the reaction CH3CH2I* → CH2CH2I* + H* on Ru(0001) precovered with 4.9 I per nm², 1.02 nm² cell / rev-vdW-DF2 (remark: this method missed its lab check on clean surfaces' barriers; the clean surface's value is doubtful) / energy of the transition state less that on the clean surface, both relative to the gas 1.67 eV
low-k organosilicate glass (SiCOH) with a 1:3 CH3:Si ratio (Si₃₀C₁₀O₅₅H₃₀ supercell), reaction Si-O + HBr → Si-Br + H-O of one molecule with one Si-O bond, at one typical 1.62 Å bond of the attacked SiO4 unit, leaving O shared by 2 Si with a bond angle of 137°, transition-state values / r2SCAN+rVV10 (remark: the glass is a bond-switching model; the attacked bond doesn't fully break) / Bader charge of the attacked Si 3.14 e / Bader charge of the leaving O -1.49 e / Bader charge of the molecule's Br -0.68 e / Bader charge of the transferred H 0.65 e
monoclinic hafnium dioxide, silver replacing hafnium, charge +2, spin 1/2, about C1 symmetry, nucleus: O with 1 Ag at 2.07 Å and 3 Hf at 2.17 to 2.36 Å, 2.71 Å from the atom with the most spin / HSE06 / net p spin on the atom (in its PAW sphere) 0.030 electrons
gaseous Si(O)Me, name: methyloxosilicon / binary-encounter-Bethe (BEB) theory on G0W0 levels//ωB97X-D3(BJ) (remark: not checked against measurements) / electron energy at the peak of the ionization cross section 74 eV
gaseous La(OAc)3, name: tris(acetato)lanthanum / binary-encounter-Bethe (BEB) theory on G0W0 levels//ωB97X-D3(BJ) (remark: not checked against measurements) / peak total electron-impact ionization cross section 28.3 Å² / electron energy at the peak of the ionization cross section 86 eV
GaF₃(011̄2) with an extra GaF₃ formula unit, reaction Ga* + 3 F* + 2 SiBr4(g) → GaFBr2(g) + 2 SiFBr3(g) at the added Ga atom (originally bonded to 6 F), cell area 2.01 nm² / RPBE//r2SCAN+rVV10 (remark: r2SCAN+rVV10 missed its lab check on which materials etch) / overall reaction energy per atom removed -1.02 eV
α-gallium(III) nitride, pair made of lithium replacing gallium and boron replacing gallium, spin state with total moment 1 μB for defect charge -1 and 0 μB for defect charge -2 / HISS / mass-weighted displacement ΔQ between the charge states (-1/-2) 1.80 amu^½ Å / largest displacement of an atom between the charge states (-1/-2) 0.27 Å
gaseous Fe(dmbd), name: (2,3-dimethylbutadiene)iron / binary-encounter-Bethe (BEB) theory on G0W0 levels//ωB97X-D3(BJ) (remark: not checked against measurements) / electron-impact ionization rate coefficient (Maxwellian electrons, kT = 2 eV) 1.4e-15 m³/s / electron-impact ionization rate coefficient (Maxwellian electrons, kT = 3 eV) 7.4e-15 m³/s / electron-impact ionization rate coefficient (Maxwellian electrons, kT = 5 eV) 3.6e-14 m³/s / electron-impact ionization rate coefficient (Maxwellian electrons, kT = 10 eV) 1.6e-13 m³/s
α-cristobalite SiO2(101) with 4.9 single silanols per nm², band of the rock of CH3 bonded to Si (mixed with the antisymmetric Si-C stretch of CH3 bonded to Si; the 2nd highest in wavenumber of 3 such; 2 modes per cell) at the reacting site before the step O-SiMe3* + [AlMe2(OiPr)]2 → O-Al2Me3(OiPr)2* + SiMe4 (earlier: SiMe3(NMe2) binds at O-H and loses NMe2 as HNMe2), 1.6 nm² cell / r2SCAN+rVV10 / share of the named motion in the band 58 %
a-HfO₂/a-InGa₃Zn₂O₈ stack, Hf atom (bonded to 8 O at 1.99 to 2.40 Å; 3.2 Å from the defect's centre; 2.9 Å into the amorphous HfO2 from the interface) at an O vacancy with added N (charge +4; spin moment 1 μB; 0.3 Å into the amorphous HfO2 from the interface) in a stack / HSE06 (remark: one small model of the interface; includes a wider rearrangement of the stack; atoms move off their sites) / intrinsic-atomic-orbital (IAO) charge of Hf (ground state) 1.56 e
CH₂NH adsorbed on the Al-terminated NiAl(100) surface / RPBE//rev-vdW-DF2 (remark: the same calculation in rev-vdW-DF2 missed its lab check) / adsorption energy (negative if bound) -2.14 eV / formation energy (against CH4(g), NH3(g) and H2(g)) 0.32 eV
a Si dangling bond (backed by three O) near the interface of SiO2 on Si0.5Ge0.5(001) strained to Si, 3.6 Å into the amorphous SiO2 from interface 2, total charge 0, reaction: Si-F + H2O → Si-OH + HF / r2SCAN (remark: one path at one site in one model; the products have a lower arrangement; only H's modes are counted; not checked against measurements) / zero-point correction to the forward barrier (with hydrogen) -0.143 eV / zero-point correction to the forward barrier (with deuterium) -0.101 eV / zero-point correction to the reverse barrier (with hydrogen) -0.110 eV / zero-point correction to the reverse barrier (with deuterium) -0.078 eV / zero-point correction to the reaction energy (with hydrogen) -0.033 eV / zero-point correction to the reaction energy (with deuterium) -0.024 eV
alpha-gallia, zinc replacing gallium, 300 K, defect conc. 1E20/cm3, q = +1, 2 unpaired e⁻, relaxation-time approx., excl. free-carrier scattering / r2SCAN + T-matrix and Boltzmann transport (remark: this method missed its lab check on dopants that give free carriers; the defect's scattering is probably a little low; leaves out scattering by the defect's spin or reorientation; the change in the bonds probably reaches beyond the atoms calculated; sensitive to a small gap between the defect's levels) / phonon frequency (below which 50% of the heat is carried) 2.5 THz / phonon mean free path (below which 50% of the heat is carried) 66 nm
diffusion of the pair of substitutional Cl and a vacancy on Si sites along the coincidence interface of tetragonal MoSi2(110) with Si-terminated 3C-SiC(111), matched at 4:9 surface cells, rotated by 0.1°, SiC strained by -2% and -2.3% / PBEsol (remark: the same calculation in r2SCAN missed its lab check; an idealized interface) / migration barrier (along [-111]) 2.96 eV / migration barrier (in the plane, perpendicular to [-111]) 2.96 eV / migration barrier in the easiest direction minus the bulk's 1.55 eV / migration barrier in the easiest direction minus the bulk's, plus the segregation energy -1.18 eV
uncovered MgO (100) crystal face, etch step *Mg + *OH + HBr(g) → *Mg-Br + H2O(g) (HBr turning OH into H2O; once the site has reacted with 1 HBr), in-plane cell area of 1.41 nm² / r2SCAN+rVV10 (remark: not checked against measurements; a barrierless path may exist; a higher saddle may lie on the way; includes a rearrangement after desorption) / overall barrier (largest rise from any state to a later one, desorption included) 1.26 eV
(110)-oriented silicon with hydrogen surface termination outside the reaction site, band of the Si-H stretch of SiH bonded to three Si (4 modes per cell) at the reacting site after the step SiCl4(g) → SiCl3* + Cl* (at two bonded surface atoms (bare Si and bare Si)), simulation cell of 1.3 nm² / r2SCAN+rVV10 (remark: the product may have lower forms) / harmonic wavenumber of the band's lowest mode 2180 cm-1 / harmonic wavenumber of the band's highest mode 2215 cm-1
freestanding (001)-oriented monoclinic HfO₂ (P21/c) thin film with a thickness of 6 cation layers, 2×1 surface cell, unpassivated surfaces, 1 Nb_Hf and 1 N_O co-doping per 53 Å² supercell, dopants in the next-to-outermost cation layer / LDA on r2SCAN+rVV10 geometries (remark: the same calculation in r2SCAN+rVV10 missed its lab check) / segregation energy from the film's middle (negative if favorable) -0.077 eV per Nb
breaking of the Si-O bond in a cluster model of SiO₂, Si(OSiH₃)(OH)₂-OSiH₃, on reaction with OH⁻ in the aqueous phase, no further explicit waters, etchant at 1 mol/L, associative path / LC-ωPBE-D3(BJ)/SMD//B3LYP-D4 (remark: this method missed its lab check; the change with temperature is unreliable; with so few waters the barrier may be far off) / log10 of the Eyring rate per bond in s⁻¹ (80 °C, 1 mol/L of etchant) 3.6
2L ZnBr₂ (CdI₂-type) in antiparallel AbC AcB stacking, stacking order: bottom → top, anions: uppercase / HSE06 on r2SCAN+rVV10 geometries (remark: not checked against measurements) / mean electrostatic potential at the upper layer's atoms minus the lower's 1.7 mV
perovskite SrTiO3 with 6 Nd for Sr and 6 Al for Ti in 8 formula units, one quasi-random cell, stress-free / HSE06 on r2SCAN+rVV10 geometries (remark: not checked against measurements; the frozen 4f shell biases this method) / energy relative to 0.25 perovskite SrTiO3 + 0.75 perovskite NdAlO3 74.3 meV per formula unit
Si₂H₆* → SiH₃SiH₂* + H* step on IrSi(011) with Si termination, axes b < a < c, and 5.1 F per nm² preadsorbed, A = 1.57 nm² / harmonic transition-state theory on optB88-vdW//rev-vdW-DF2 (remark: the same calculation in rev-vdW-DF2 missed its lab check on clean surfaces' barriers; any barrier to entering the layer is left out) / log10 of the reaction probability per collision from the gas (300 °C, if the layer doesn't block it) 0.0
SiH₄ adsorbed on Si-terminated tetragonal WSi₂(112) precovered with 4.8 CH₃ per nm², A = 1.24 nm² / optB88-vdW//rev-vdW-DF2 (remark: the same calculation in rev-vdW-DF2 missed its lab check on clean surfaces) / adsorption energy (negative if bound) -0.24 eV / change in adsorption energy from the clean surface (positive if weaker) 0.04 eV
Zr in place of one Al atom in the top plane of the Al/Co-terminated CoAl(110) surface / RPBE on rescaled rev-vdW-DF2 geometries (remark: the same calculation in rev-vdW-DF2 missed its lab check on pure metals) / substitution energy (Zr taken from solid Zr, Al returned to solid Al) -0.10 eV / segregation energy (from the like site 4.1 Å deep, negative if this site is favored) -0.97 eV
bare Ge(111)-(2×2) surface with adatoms, reaction Si2Cl6(g) → SiCl3* + SiCl3* (dissociative adsorption; SiCl3 goes to the Ge rest atom and SiCl3 to the Ge adatom) at an adatom and the nearest rest atom (bare Ge and bare Ge), surface supercell of 1.66 nm² / r2SCAN+rVV10 / length of the new Si-Ge bond in the product (shorter of two) 2.38 Å / length of the new Si-Ge bond in the product (longer of two) 2.39 Å
the gas-phase addition MoO2(acac)2 + SiH4 → Mo(SiH3O)(acac)2(OH), acac: acetylacetonate / transition-state theory with Eckart tunneling on PW6B95-D3(BJ)//ωB97X-D3(BJ) (ωB97X-V for some structures) (remark: not checked against measurements; needs a change of spin, so may be far slower; may be far slower at low pressure; a path in another spin may be far faster) / log10 of the rate constant in cm³ molecule⁻¹ s⁻¹ (100 °C, singlet path, high-pressure limit) -30.3 / log10 of the rate constant in cm³ molecule⁻¹ s⁻¹ (200 °C, singlet path, high-pressure limit) -26.9 / log10 of the rate constant in cm³ molecule⁻¹ s⁻¹ (300 °C, singlet path, high-pressure limit) -24.7 / log10 of the rate constant in cm³ molecule⁻¹ s⁻¹ (400 °C, singlet path, high-pressure limit) -23.0
bare Cu(100) slab, Cl atom (bonded to 4 Cu of the surface) of adsorbed atomic Cl, surface concentration Γ = 0.99 nm⁻² / PBEsol ΔSCF on r2SCAN+rVV10 geometries (remark: not checked against measurements) / core-level Cl 2p3/2 binding-energy shift (relative to Cl bonded to H in gaseous HCl, after adding the adsorbate-free surface's work function) -3.96 eV
bixbyite yttrium(III) oxide, pair made of zirconium replacing yttrium and silicon replacing yttrium, charge 0, C1 symmetry, local vibrational mode: the highest of 3 / r2SCAN (remark: its lab check passed, but had no case like this) / harmonic wavenumber 757 cm-1 / harmonic wavenumber (³⁰Si in place of ²⁸Si at the defect's Si) 747 cm-1 / harmonic wavenumber (¹⁸O in place of ¹⁶O at an O 1.70 Å from the defect's Si) 745 cm-1
B1 lead(II) selenide, sodium replacing lead / r2SCAN+rVV10 with HSE06 band edges (remark: this method missed its lab check) / highest stable charge 0.00 e / lowest stable charge -1 e
a-InGaZnO₄ (low density, 5.24 g/cc), random O atom, no defects / r2SCAN with half a core hole (remark: such values missed their lab check; a learned potential made the glass) / centroid of the O K-edge absorption (over 528 to 548 eV, with 1 eV broadening, calibrated to ZnO's measured peak, mean over the 4 sites where it's bonded to 1 Ga and 2 Zn) 539.04 eV / centroid of the O K-edge absorption (over 528 to 548 eV, with 1 eV broadening, calibrated to ZnO's measured peak, mean over the 3 sites where it's bonded to 2 In and 1 Ga) 538.71 eV / centroid of the O K-edge absorption (over 528 to 548 eV, with 1 eV broadening, calibrated to ZnO's measured peak, mean over the 7 sites where it's bonded to 2 In and 2 Zn) 538.69 eV / centroid of the O K-edge absorption (over 528 to 548 eV, with 1 eV broadening, calibrated to ZnO's measured peak, mean over the 6 sites where it's bonded to 1 In and 2 Ga) 538.93 eV / centroid of the O K-edge absorption (over 528 to 548 eV, with 1 eV broadening, calibrated to ZnO's measured peak, mean over the 13 sites where it's bonded to 1 In, 1 Ga and 1 Zn) 538.80 eV / centroid of the O K-edge absorption (over 528 to 548 eV, with 1 eV broadening, calibrated to ZnO's measured peak, mean over the 3 sites where it's bonded to 1 In, 1 Ga and 2 Zn) 538.91 eV
the reaction Al(CH3)3* → Al(CH3)2* + CH3* on Al-terminated γ-TiAl(110) precovered with 17.5 F per nm², 1.37 nm² cell / harmonic transition-state theory on optB88-vdW//rev-vdW-DF2 (remark: the same calculation in rev-vdW-DF2 missed its lab check on clean surfaces' barriers; the surface itself rearranges; an adsorbed state may be short-lived; the layer has a lower arrangement that the search missed; the barrier may be too high, as the path starts above the reactants' lowest state; the search may have missed a lower arrangement of the layer; may include a further rebuilding of the surface) / log10 of the forward rate constant in s⁻¹ (200 °C) 4.6 / log10 of the forward rate constant in s⁻¹ (300 °C) 5.9 / log10 of the forward rate constant in s⁻¹ (400 °C) 6.8
sellaite (magnesium fluoride), selenium replacing fluorine / r2SCAN with HSE06 band edges (remark: the host's gap may be too narrow; this method missed its lab check) / transition level above valence band (+1/0) 3.83 eV / transition level below conduction band (+1/0) 5.64 eV / transition level above valence band (0/-1) 5.85 eV / transition level below conduction band (0/-1) 3.61 eV
amorphous Ga-Zn oxide (Ga:Zn = 1:2), O atom (of a hydroxyl; neighbours Zn at 2.00 Å (which has 5 O), Zn at 2.03 Å (4 O); H at 0.974 Å; 0.97 Å from the defect) at interstitial H (charge -1; as a hydroxyl; nearest metals Zn at 2.4 Å, Zn at 2.4 Å, Zn at 2.7 Å, Zn at 2.9 Å and Ga at 3.3 Å) / LAK ΔSCF on r2SCAN geometries (remark: a learned potential made the glass; metals trap two of the electrons, and in HSE06 such forms are almost never as stable as charge +1; includes a lasting rearrangement of the glass; without the cell's charged background, about 0.2 eV higher per unit of positive charge) / core-level O 1s binding-energy shift (relative to its element's mean in the defect-free film) 0.41 eV